{"compound": "doubly H-occupied O vacancy in amorphous indium gallium zinc oxide (In:Ga:Zn = 3:1:1)", "system": "site average", "method": "r2SCAN meta-GGA", "remark": "a learned potential made the glass; not checked against measurements", "minimum one-step diffusion barrier for H hopping between metal neighbors in the 0 charge state [eV]": 0.56, "minimum single-hop activation energy for 2 M–H → M–H + OH (q = 0) [eV]": 1.23}
{"compound": "a-In–Ga–Zn–O with cation ratio In:Ga:Zn = 5:1:3", "system": "O atom (bonded to 2 In and 2 Zn; 2.81 Å from the defect) at an O vacancy holding two H (charge 0; as two H on metals; the missing O was bonded to 3 In and 1 Zn; nearest metals In at 1.9 Å, In at 2.5 Å, In at 2.5 Å, Zn at 2.6 Å and In at 3.6 Å)", "method": "r2SCAN meta-GGA", "remark": "not checked against measurements; a learned potential made the glass; with the core hole its sign may differ", "initial-state oxygen 1s core-electron binding energy minus its mean value in the film without defects [eV]": 0.49, "initial-state O 1s core-level binding energy shift relative to the same atom in the defect-free structure [eV]": 0.27}
{"compound": "hydroxylated monoclinic HfO2(-111), with 2.3 terminal OH and 2.3 bridging OH per nm²", "system": "reaction O-H* + O-HfBr3* → (O)2HfBr2* + HBr (later ligand exchange; following O-H* + HfBr4 → O-HfBr3* + HBr; the grafted Hf is bonded to two O and one OH of the surface), 1.31 nm² cell", "method": "transition-state theory on RPBE//r²SCAN+rVV10", "remark": "r2SCAN+rVV10 missed its lab check on barriers; a lower path may exist; other bonds change too; the products lie above the transition state; the saddle may be that of another motion", "decadic logarithm of the kinetic constant for passing over the barrier, k in s⁻¹, at 100 °C": -5.8, "decadic logarithm of the kinetic constant for passing over the barrier, k in s⁻¹, at 200 °C": -1.7, "decadic logarithm of the kinetic constant for passing over the barrier, k in s⁻¹, at 300 °C": 0.9, "decadic logarithm of the kinetic constant for passing over the barrier, k in s⁻¹, at 400 °C": 2.8}
{"compound": "a-Al2O3 with a surface OH coverage of 7.2 per nm²", "system": "MoO2Cl2 adsorbed on a full inhibitor layer of acetic acid (bound by AcOH + OH* → C2H3O2* + H2O; 5.4 per nm²), less one molecule per cell,, supercell area of 1.11 nm²", "method": "r²SCAN+rVV10", "remark": "one patch of a glass that a learned potential made; the reference layer relaxed to a lower form; the slab has a lower form", "nearest-neighbor distance from the molecule's Mo to inhibitor O [Å]": 2.15, "vertical position of the precursor's Mo atom relative to the topmost non-hydrogen atom of the unperturbed layer, positive above [Å]": -0.7, "net Bader charge of the adsorbed molecule [e]": -0.14}
{"compound": "NbC", "space_group": "Fm-3m", "system": "Ru diffusion by exchange with a vacancy, C-site substitutional–vacancy pair, vacancy also on the C site", "method": "RPBE on r²SCAN geometries", "remark": "not checked against measurements; the ideal crystal is unstable in this method", "solute–vacancy binding energy (positive = attractive) [eV]": 0.04}
{"compound": "gas-phase dissociative electron attachment e⁻ + SiH2(iBu) → SiH2⁻ + iBu", "method": "r²SCAN-D4//ωB97X-D3(BJ)", "remark": "not checked against measurements", "minimum energy thermochemically required for the reaction at 0 K [eV]": 1.40}
{"compound": "a 6-atom Bi cluster on Si(100)-(2×1), with one H on each dimer atom", "system": "lowest form found, unreacted with the surface", "method": "HSE06+D3(BJ)//r²SCAN+rVV10", "remark": "the same calculation in r2SCAN+rVV10 missed its lab check", "E_bind per atom, free-atom reference (positive = stable) [eV]": 2.32, "dissociation energy into adsorbed 4-atom and 2-atom clusters [eV]": 1.88}
{"compound": "clean Mo(110)", "system": "reaction MoCl5 → MoCl4* + Cl* at a full inhibitor layer of trichloro(propyl)silane (bound by Si(nPr)Cl3 → SiC3H7* + 3 Cl*; 2.0 per nm²), less one molecule per cell,, supercell area of 1.54 nm²", "method": "rev-vdW-DF2//r²SCAN+rVV10", "remark": "not checked against measurements; an unconfirmed saddle; the inhibitors move aside, over an unknown barrier; the reference layer relaxed to a lower form", "transition-state level, with the zero of energy at the separated reactants [eV]": -4.71}
{"compound": "hydroxylated (111) surface of bixbyite In2O3 with 3.4 bridging OH groups per nm², following adsorption of 4.5 HCl per nm²", "system": "cell area 1.78 nm²", "method": "r²SCAN+rVV10", "remark": "a rebuilt layer, which a real surface needn't reach; from a provisional projection", "H-O ICOHP (avg.), added H attached to 1 O [eV]": -9.05, "average covalent bond order ICOBI between H and O for newly added H bonded to 1 O": 0.76}
{"compound": "In-doped wurtzite AlN with In on 16.7% of cation sites, confined to alternate (0001) planes", "system": "supercell of Al40In8N48, σij = 0 for all components", "method": "r²SCAN+rVV10", "remark": "not checked against measurements", "unit-cell edge length a [Å]": 3.171, "c-axis length [Å]": 5.112}
{"compound": "OH⁻-mediated In–O bond scission in the In2O3 model cluster InF2(H2O)-OIn(OH)2(H2O) in water", "system": "hydrolysis in 1 M etchant with 3 extra explicit solvent waters", "method": "PBE0-D3(BJ)/SMD//B3LYP-D4", "remark": "this method missed its lab check; includes the metal's uptake of water; the metal may hold too few waters; forms with a further bridge, which can be much lower, were left out", "relative Gibbs energy of the pre-reactive complex (25 °C, separated reactants as zero) [kJ mol⁻¹]": -76.9, "Gibbs free energy of activation for In–O bond cleavage at 25 °C relative to the separated reactants [kJ mol⁻¹]": -41.0, "relative Gibbs energy of the post-reaction complex (25 °C, separated reactants as zero) [kJ mol⁻¹]": -53.5}
{"compound": "Ag", "space_group": "Fm-3m", "system": "free-standing 2.37 nm thick (111) film, 10 atomic layers, 300 K, current along [1-21]", "method": "PBEsol on rescaled r²SCAN geometries", "remark": "not checked against measurements", "G_ball/W [G₀/nm]": 25.9, "area-normalized ballistic conductance [×10¹⁵ S/m²]": 0.857, "ballistic conductance per unit area normalised by its bulk value": 0.968, "σ/σ_bulk (same constant τ)": 0.945}
{"compound": "HCl adsorbed on H-terminated 4H-SiC(000-1), with one H on each top C atom", "system": "1.02 intact molecules per nm²", "method": "r²SCAN+rVV10", "shortest nonbonded H···H distance between adsorbate and surface [Å]": 2.13, "largest change in chlorine-hydrogen bond length on adsorption [Å]": 0.008}
{"compound": "non-crystalline In-Zn oxide of metal composition In:Zn = 1:1", "system": "Zn atom (bonded to 5 O; to 4 O without the defect; 3.91 Å from the defect) at an O vacancy (charge 0; the missing O was bonded to 2 In and 1 Zn; nearest metals In at 1.7 Å, Zn at 1.7 Å, In at 1.8 Å, Zn at 3.4 Å and Zn at 3.5 Å)", "method": "r2SCAN meta-GGA", "remark": "such values missed their lab check; a learned potential made the glass", "C_Q(⁶⁷Zn) [MHz]": -33.4, "asymmetry ηQ of the quadrupole coupling tensor": 0.54}
{"compound": "splitting of Al(CH2CHCH2)(C2H5)* into Al(CH2CHCH2)* + C2H5* on the mixed aluminum/cobalt-terminated CoAl(110) surface", "method": "harmonic transition-state theory on RPBE//rev-vdW-DF2", "log₁₀ of the forward rate constant kf (s⁻¹) at 200 °C": -0.3, "log₁₀ of the forward rate constant kf (s⁻¹) at 300 °C": 1.9, "log₁₀ of the forward rate constant kf (s⁻¹) at 400 °C": 3.4, "base-10 logarithm of the per-site reverse rate constant in s⁻¹ at 300 °C and unit coverages": 6.5}
{"compound": "CuAl2", "space_group": "I4/mcm", "system": "Mo on Cu's site, rich limits set by the pure elements or spontaneous vacancies, ignoring other compounds", "method": "RPBE on r²SCAN geometries", "remark": "not checked against measurements", "defect formation energy of dissolved Mo, Cu-rich chemical potentials, bulk Mo reference [eV]": 1.11, "defect formation energy of dissolved Mo, Al-rich chemical potentials, bulk Mo reference [eV]": 0.65}
{"compound": "wurtzite GaN with La on 16.7% of the cation sites", "system": "(0001) film at +1% biaxial strain, one quasi-random Ga40La8N48 cell", "method": "r2SCAN meta-GGA", "remark": "not checked against measurements", "open-circuit LA velocity along c, vL^D [km/s]": 6.80}
{"compound": "amorphous In-Zn oxide (In:Zn = 5:1)", "system": "In atom (bonded to 6 O; 3.63 Å from the defect) at an O vacancy (charge +2; the missing O was bonded to 3 In and 1 Zn; nearest metals Zn at 2.5 Å, In at 2.6 Å, In at 2.7 Å, In at 2.7 Å and In at 3.0 Å)", "method": "r2SCAN meta-GGA", "remark": "not checked against measurements; a learned potential made the glass; without the cell's charged background, about 0.2 eV higher per unit of positive charge; with the core hole its sign may differ", "initial-state indium 1s core-electron binding energy minus its mean value in the film without defects [eV]": 0.56, "initial-state In 1s core-level binding energy shift relative to the same atom in the defect-free structure [eV]": 0.28}
{"compound": "the gas-phase ion-pair formation e⁻ + PtMe3 → PtMe2⁺ + CH3⁻ + e⁻", "method": "r²SCAN-D4//ωB97X-D3(BJ)", "remark": "not checked against measurements", "minimum energy thermochemically required for the reaction at 0 K [eV]": 9.77}
{"compound": "(101) surface of α-cristobalite SiO2 with a single-silanol density of 4.9 nm⁻²", "system": "O atom (in C2H7O2Si; bonded to H and O; accepting an H bond from O, donating an H bond to O) of the adsorbed product of the step O-SiMe2(NMe2)* + H2O2 → O-SiMe2(OOH)* + HNMe2 (earlier: SiMe2(NMe2)2 binds at O-H and loses NMe2 as HNMe2), surface coverage 0.61 nm⁻²", "method": "PBEsol ΔSCF on r²SCAN+rVV10 geometries", "remark": "its lab check passed, but had no case like this; the product may have lower forms; less sure, as electrons probably drifted into a level that the hole pulls down", "O 1s binding energy (referenced to the vacuum level of the adsorbate-free surface, calibrated to one measured line) [eV]": 539.26, "O 1s chemical shift referenced to the substrate's own O 1s line [eV]": 1.32}
{"compound": "SiO2/Si0.75Ge0.25(001) stack with the Si0.75Ge0.25 coherently strained to silicon", "system": "O atom (bonded to 2 Si at 1.61 Å with an angle of 149°; 3.2 Å from the defect's centre; 0.8 Å into the amorphous SiO2 from the interface) at a Si dangling bond (backed by two Si and one Ge, a model of the Pb1 centre) (charge 0; spin moment 1 μB; 1.0 Å into the Si0.75Ge0.25 from the interface) in a stack", "method": "r²SCAN ΔSCF on HSE06 geometries", "remark": "atoms' shifts narrowly missed their lab check; one small model of the interface; the alloy is an ordered stand-in; the mean of any spin-split line", "O 1s BE shift vs. the same atom without the defect [eV]": -0.06}
{"compound": "wet-etch step in which aqueous F⁻ breaks the Si-N bond of the SiBN cluster model Si(OH)3-NHBH2", "system": "explicit solvation by 3 further H2O, 1 mol dm⁻³ etchant, by an associative mechanism", "method": "ωB97M-V/C-PCM//B3LYP-D4", "remark": "this method missed its lab check; ωB97M-V's Si-N barriers are far below those from measured etch rates", "effective activation Gibbs energy at 25 °C (maximum rise above the lowest preceding minimum, reactants included) [kJ mol⁻¹]": 84.2, "per-bond log10 TST rate (rate in s⁻¹) for 1 M etchant at T = 25 °C": -2.0}
{"compound": "sixth transition state in the aqueous cleavage of the Si-N bond of Si(NH2)3-NH2 (a cluster model of silicon nitride) by HF with acetic acid", "system": "3 further explicit waters, etchant at 1 mol/L, its parts already together, associative path; at this point: Si-N breaks", "method": "B3LYP-D4/C-PCM", "internuclear distance of the scissile Si–N bond to the leaving group [Å]": 2.849, "unsigned wavenumber of the imaginary mode [cm-1]": 123}
{"compound": "amorphous In-Ga-Zn oxide (In:Ga:Zn = 4:1:1)", "system": "O atom (bonded to 1 In, 1 Ga and 1 Zn; 3.30 Å from the defect) at interstitial H (charge +1; as a hydroxyl; nearest metals In at 2.7 Å, Ga at 2.7 Å, In at 2.7 Å, In at 2.8 Å and In at 2.9 Å)", "method": "r2SCAN meta-GGA", "remark": "such values missed their lab check; a learned potential made the glass", "¹⁷O NMR quadrupolar coupling parameter C_Q [MHz]": 5.52, "asymmetry ηQ of the quadrupole coupling tensor": 0.49}